First-principles data

r2SCAN ΔSCF gives a $\mathrm{F_{O}}$ center in cassiterite (SnO$_{2}$) (charge +1, atom: O with 3 Sn at 2.04 to 2.11 Å and 1 F at 2.60 Å, 2.6 Å from the defect) (remark: such values missed their lab check) an O 1s core-electron binding energy shift (ΔCEBE) relative to the pristine lattice of 0.72 eV, an initial-state term of ΔE$_{B}$(O 1s) (defective minus perfect crystal) of 0.73 eV and a final-state term of the O 1s CLS (referenced to the defect-free bulk) of -0.01 eV.
r²SCAN gives a $\mathrm{Ir_{Ga}}$ center in CuAu-I ordered In$_{0.5}$Ga$_{0.5}$As (net spin 0 μB at charge +2 and 1 μB at charge +1) (remark: one charge would lose its carrier to a band; such values missed their lab check) a Franck–Condon shift d$_{FC}$ in charge state +2, from the geometry of charge state +1 of 0.11 eV, a Huang–Rhys factor in charge state +2, starting from the geometry of charge state +1 of 9.4, an effective harmonic phonon energy of the q = +2 potential energy curve in the +2/+1 configuration coordinate diagram of 11 meV, a Franck–Condon shift d$_{FC}$ in charge state +1, from the geometry of charge state +2 of 0.12 eV, a Huang–Rhys factor in charge state +1, starting from the geometry of charge state +2 of 9.6 and an effective harmonic phonon energy of the q = +1 potential energy curve in the +2/+1 configuration coordinate diagram of 11 meV.
optB88-vdW//rev-vdW-DF2 predicts that dissociation of adsorbed SiBr$_{3}$I into SiBr$_{2}$I* and Br* on Si-terminated Mo$_{3}$Si(110) (remark: not checked against measurements) has a ΔE$_{r}$ (each adsorbed species calculated separately) of -1.60 eV.
scalar-relativistic r2SCAN predicts that a neutral B atom interacting with a neutral Kr atom in vacuum (lowest electronic state found, relative to the separate atoms) (remark: not checked against measurements) has a potential energy of interaction with the atoms 2.6 Å apart of 0.100 eV, a potential energy of interaction with the atoms 2.8 Å apart of 0.029 eV and a potential energy of interaction with the atoms 3 Å apart of -0.003 eV.
r²SCAN gives an oxygen vacancy in a TiN(001)/a-Ta$_{2}$O$_{5}$/TiN(001) electrode stack (2.1 Å from the electrode's outer plane at interface 1, at a site bonded to 2 Ta + 1 Ti, 8.6×10¹³ per cm²) (remark: one site in one model) an electrons donated by the defect to the electrode (Bader) of 0.18 and a distance between the closest Ta and Ti atoms across the vacancy of 2.98 Å.
HSE predicts that a $\mathrm{La_{Mg}}$ center in MgAl$_{2}$O$_{4}$ spinel (with the pure elements as reservoirs) (remark: a lower state may be missing; a hybrid suits this metal reservoir poorly; not checked against measurements) has a formation energy (E$_{F}$ = E$_{g}$/2) of 0.81 eV, a defect charge state q (E$_{F}$ at midgap) of 1 e and a formation energy E$_{f}$ of the defect with charge +1 for a Fermi level at the top of the valence band of -2.79 eV.
dielectric-dependent range-separated hybrid r2SCAN predicts that free-standing InSe monolayer with Sn at the Se site (remark: such values missed their lab check) has a (−1/−2) CTL above the VBM of 2.94 eV, a (−1/−2) CTL below the CBM of 0.24 eV and a vacuum-aligned ε(-1/-2) of -4.01 eV.
binary-encounter-Bethe (BEB) theory on Hartree-Fock orbitals with an ωB97M-V threshold gives gaseous Ir(PF3)3 (name: tris(trifluorophosphine)iridium) (remark: not checked against measurements; Hartree-Fock's electronic state may differ from DFT's) a total cross section for ionization by electron impact at 70 eV of 18.6 Å², a total cross section for ionization by electron impact at 100 eV of 19.7 Å², a total cross section for ionization by electron impact at 200 eV of 17.8 Å², a total cross section for ionization by electron impact at 500 eV of 11.6 Å² and a total cross section for ionization by electron impact at 1000 eV of 7.35 Å².
ωB97X-D3(BJ) predicts that the gas-phase reaction HfCpCl3 + Si(CH3)(OSiH3)3 → Hf(CH3)CpCl2 + SiCl(OSiH3)3 (second reactant: a molecular model of a methyl; surface modeled: a low-k organosilicate) (remark: another of the model's groups binds in the highest saddle, which may lie too low) has an entropy of activation at 298 K and 1 bar (singlet pathway, from separated reactants) of -251.7 J/(mol K) and a ZPE contribution to ΔH‡ relative to the separated reactants on the singlet surface of 7.4 kJ mol⁻¹.
r²SCAN predicts that polar orthorhombic HfO$_{2}$ (space group Pca2_1) with 12.5% of the cations replaced by Y and 6.25% of the anions replaced by F (stress-free, one quasi-random Hf28Y4O60F4 cell, uniform polarization reversal with the polar and spacer layers swapping roles) (remark: the same calculation in r2SCAN+rVV10 missed its lab check; another path to the same state is lower; real films switch at far lower fields) has a homogeneous-switching coercive field from the path's steepest slope, forward of 17.0 MV/cm and an intrinsic coercive field for backward switching, from the steepest slope of the energy path of 13.6 MV/cm.
r2SCAN with HSE06 band edges predicts that a $\mathrm{Li_{Si}}$ center in 3C-SiC (in the growth that favours it most, with chemical potentials relative to the elements of -0.17 eV for Li and -0.58 eV for Si) (remark: not checked against measurements) has a formation energy E$_{f}$ of the defect with charge 0 for a Fermi level at the top of the valence band of 5.08 eV, a formation energy E$_{f}$ of the defect with charge -1 for a Fermi level at the top of the valence band of 6.49 eV, a formation energy E$_{f}$ of the defect with charge -2 for a Fermi level at the top of the valence band of 8.37 eV and a formation energy (E$_{F}$ = E$_{g}$/2) of 5.08 eV.
optB88-vdW//rev-vdW-DF2 gives Al(CH$_{3}$)$_{3}$ surface species on an Al$_{3}$Ti(110) slab with aluminum termination (remark: the same calculation in rev-vdW-DF2 missed its lab check on binding energies; some starts fell apart, so it may be short-lived) a harmonic Gibbs free energy of adsorption at 10 Pa and 200 °C of 0.51 eV, a harmonic Gibbs free energy of adsorption at 10 Pa and 300 °C of 0.79 eV and a harmonic Gibbs free energy of adsorption at 10 Pa and 400 °C of 1.06 eV.
a collision-limit estimate on PBE0-D3(BJ) predicts that the gas-phase reaction Nb(NtBu)(NEtMe)3 → Nb(NtBu)(NEtMe)2 + NEtMe (remark: not checked against measurements) has a log₁₀ of the upper-bound high-pressure-limit rate coefficient in s⁻¹ at 200 °C of -16.6, a log₁₀ of the upper-bound high-pressure-limit rate coefficient in s⁻¹ at 300 °C of -10.1 and a log₁₀ of the upper-bound high-pressure-limit rate coefficient in s⁻¹ at 400 °C of -5.5.
HSE06 on r2SCAN+rVV10 geometries predicts that HfO$_{2}$ with the monoclinic P21/c structure and 6.25% cationic substitution by Si (clamped to the polar phase's (001) plane at +2% biaxial strain, in its own lowest orientation, one quasi-random Hf30Si2O64 cell) (remark: not checked against measurements) has a computed band-gap energy (counting any defect levels) of 5.90 eV.
ωB97M-V/SMD//B3LYP-D4 predicts that the first transition state in the aqueous cleavage of the Ge-O bond of Ge(OH)F2-OGe(OH)3 (a cluster model of GeO2) by acid hydrolysis with H3O⁺ (3 further explicit waters, etchant at 1 mol/L, associative path; at this point: Ge-O forms) has a Ge–O(leaving group) Wiberg bond index of 0.80, an IAO atomic charge at the Ge centre of 1.91 e, a leaving O atom charge (IAO) of -0.92 e and a Wiberg bond index (WBI) for the incipient Ge–O bond of 0.06.
HSE06-D3//r2SCAN+rVV10 predicts that H$_{2}$O adsorbed on the clean m-ZrO$_{2}$(001) surface (coverage 0.93 per nm², intact) (remark: the surface is metastable, as it has a lower form; at best metastable, as a reacted form is lower in r2SCAN+rVV10) has an adsorbate binding energy E$_{b}$ (more negative = stronger binding) of -1.43 eV.
unimolecular rate theory on ωB97M-V//PBE0-D3(BJ) predicts that gaseous Al(CH3)BrCl (10 Pa in 100 Pa of N2) (remark: this method missed its lab check on main-group rates) has a common logarithm of the upper bound to the total one-step unimolecular thermal decomposition rate in s⁻¹ at 100 °C of -31.8, a common logarithm of the upper bound to the total one-step unimolecular thermal decomposition rate in s⁻¹ at 200 °C of -21.4, a common logarithm of the upper bound to the total one-step unimolecular thermal decomposition rate in s⁻¹ at 300 °C of -14.7, a common logarithm of the upper bound to the total one-step unimolecular thermal decomposition rate in s⁻¹ at 400 °C of -10.2 and a lower bound on decomposition temperature T$_{dec}$, defined by a total one-step unimolecular rate of 0.01 s⁻¹ of 745 °C.
ωB97M-V//ωB97X-D3(BJ) predicts that the gas-phase dissociative ionization e⁻ + ZrF3Cl → ZrF2Cl + F⁺ + 2 e⁻ (remark: not checked against measurements) has a thermochemical onset at 0 K of 24.05 eV.
r²SCAN gives an O atom (bonded to 2 In, 1 Ga and 1 Zn; 2.81 Å from the defect) at interstitial H (charge -1; as H on metal; nearest metals Zn at 1.6 Å, Zn at 1.9 Å, In at 2.5 Å, Zn at 2.7 Å and In at 2.8 Å) in a-InGaZnO$_{4}$ obtained at a quenching rate of 3 K ps⁻¹ (remark: such values missed their lab check; a learned potential made the glass; usually not the lowest form at this charge; includes a lasting rearrangement of the glass; the sign means little, as η is near 1) an oxygen-17 quadrupolar coupling C_Q of 1.69 MHz and an EFG asymmetry parameter η of 0.94.
HSE06 on r2SCAN geometries predicts that an O atom (bonded to 3 Ga; to 4 Ga without the defect; 3.02 Å from the defect) at interstitial H (charge -1; as a hydroxyl; nearest metals Ga at 2.6 Å, Ga at 2.6 Å, Ga at 2.8 Å, Ga at 2.8 Å and Ga at 2.9 Å) in Ga$_{2}$O$_{3}$ with an amorphous structure (remark: such values missed their lab check; a learned potential made the glass; metals trap two of the electrons, and in HSE06 such forms are almost never as stable as charge +1) has an oxygen-17 quadrupolar coupling C_Q of -3.52 MHz.
optB88-vdW//rev-vdW-DF2 gives the reaction Ru(acac)* + O* → Ru(CH3C(O)CHC(CH2)O)* + OH* on Ru(0001) (acac: acetylacetonate) (remark: the same calculation in rev-vdW-DF2 missed its lab check) an activation barrier with respect to the separately adsorbed reactants of 1.40 eV.
LC-ωPBE-D3(BJ)/SMD//B3LYP-D4 gives the nucleophilic cleavage of the Si–Si bond by HO$_{2}$⁻(aq) (O–O intact) in the silicon model cluster SiH$_{2}$(SiH$_{3}$)-SiH$_{3}$ (3 further explicit waters, etchant at 1 mol/L, associative path) (remark: this method missed its lab check; no saddle was found, so a constrained structure stands in for it) a ΔG(TS2, Si–Si cleavage) vs. separated reactants at 25 °C of 84.2 kJ mol⁻¹.
scalar-relativistic Hartree-Fock predicts that a neutral Zn atom interacting with a neutral Ge atom in vacuum (lowest electronic state found, classical scattering by the repulsive part of the potential, by centre-of-mass energy) (remark: not checked against measurements) has a diffusion cross section at 100 eV of 3.66 Å², a diffusion cross section at 300 eV of 2.33 Å², a diffusion cross section at 1000 eV of 1.27 Å² and a diffusion cross section at 3000 eV of 0.646 Å².
r2SCAN+rVV10 gives W2 cluster adsorbed on clean GaAs(110) (lowest form found, including any reaction with the surface) (remark: it reacts with the surface, and a lower structure may well be missing) a minimum intra-cluster W-W bond length of 2.50 Å, a nearest-neighbour distance to surface As of 2.40 Å, a cluster charge by Bader (QTAIM) partitioning of 1.18 e, a Hirshfeld-partitioned net spin moment on the supported cluster of 0.0 Bohr magnetons and an adhesion energy from a single-point free-cluster reference at the supported geometry (positive if bound) of 8.21 eV.
RPBE on r2SCAN geometries predicts that the recoil ejection of Br from the surface of (2×1)-reconstructed Si(100) surface with one H per dimer atom, of which 1.7 per nm² are then replaced with Br (kick along the outward normal to the Br atom, which has 1 Br-Si bond to the surface and is outermost, 1.18 nm² cell at 0 K) (remark: the same calculation in r2SCAN missed its lab check on differences between elements' cohesive energies) has an energy required to fully detach neutral Br without re-optimisation of any atomic positions of 3.35 eV.
transition-state theory on optB88-vdW//r2SCAN+rVV10 predicts that the reaction O-[C6H11]* + MoO2Cl2 → O-MoOCl2(O[C6H11])* at a full inhibitor layer of 3-hexyne (bound by hexyne + H* → C6H11*; 2.7 per nm²), less one molecule per cell, on OH-terminated amorphous TiO$_{2}$ (4.1 OH nm⁻²) (1.46 nm² cell, gas at 10 Pa) (remark: not checked against measurements; one patch of a glass that a learned potential made; with estimated vibrations) has a lg(k/s⁻¹) for the reaction starting from the adsorbed state, 400 °C of 0.8.
PBEsol on HSE06 geometries predicts that the ($\mathrm{Mg_{Zn}}$ + $\mathrm{V_{Zn}}$) complex in B4 ZnO (charge -1, spin 1/2, about Cs symmetry, nucleus: Zn with 4 O at 1.96 to 1.99 Å, 4.81 Å from the atom with the most spin, mean of 2 alike) (remark: the isotropic part lacks core polarization) has a ⁶⁷Zn isotropic hyperfine interaction A$_{iso}$ of -2.58 MHz and an axial component (A∥ − A$_{iso}$)/2 of the ⁶⁷Zn hyperfine tensor of 0.38 MHz.
RPBE on rescaled r2SCAN geometries predicts that a freestanding 0.87-nm-diameter nanowire oriented along the [110] direction of CoSi$_{2}$ in #225 (18 atoms per repeat, as Co6Si12) (remark: not checked against measurements) has an excess energy with respect to bulk at 0 K of 0.652 eV/atom and an effective surface energy γ$_{eff}$ at 0 K (excess energy per nominal area) of 1.78 J m-2.
scalar-relativistic ωB97M-V predicts that an isolated pair of neutral Sc and Hf atoms (lowest electronic state found, classical scattering by the repulsive part of the potential, by centre-of-mass energy) (remark: not checked against measurements) has a diffusion cross section at 100 eV of 4.16 Å², a diffusion cross section at 300 eV of 2.61 Å², a diffusion cross section at 1000 eV of 1.44 Å² and a diffusion cross section at 3000 eV of 0.762 Å².
r2SCAN-D4/SMD//B3LYP-D4 predicts that the GeH(OH)$_{2}$-SiH$_{3}$ + H$_{2}$O$_{2}$ reaction in water (Ge–Si bond oxidation, cluster model of SiGe) (3 further explicit waters, etchant at 1 mol/L, multistep oxidation) (remark: this method missed its lab check; in ωB97M-V/SMD it lies below a neighboring minimum, so is no barrier from that side) has a relative Gibbs free energy of TS1 (Si-O bond forming and 2 H transfers, 25 °C, separated reactants set to zero) of 57.4 kJ mol⁻¹.
HSE gives a C dangling bond with three Si back bonds near the interface of SiO$_{2}$ on 4H-SiC{0001} polar faces (0.8 Å into the 4H-SiC from interface 2, the C face, (000-1), of 4H-SiC against SiO2, total charge -1, reaction: C-H + H in a bond of the channel → bare C + H2) (remark: one path at one site in one model; this method missed its lab check) an energy of the initial state relative to the neutral dangling bond alone, H2 in the gas and an electron at the conduction edge of 4H-SiC of -0.87 eV, an energy of the transition state relative to the neutral dangling bond alone, H2 in the gas and an electron at the conduction edge of 4H-SiC of 0.28 eV and an energy of the final state relative to the neutral dangling bond alone, H2 in the gas and an electron at the conduction edge of 4H-SiC of -0.63 eV.
rev-vdW-DF2 predicts that the band of the N-H stretch of hydrogen-bonded NH bonded to two Si (the lower in wavenumber of 2 such; one mode per cell) at the reacting site after the step N-H* + SiMe3Cl → N-SiMe2Cl* + CH4 on β-Si$_{3}$N$_{4}$(0001) surface terminated with 6.0 NH$_{2}$ and 6.0 NH per nm² (1.5 nm² cell) (remark: the product may have lower forms) has a mean bond distance of the stretching bonds of 1.043 Å.